We ran AM05 on Ti2V3Mn [R-3m] and found that its theoretical VBM–CBM gap is 0.00 eV.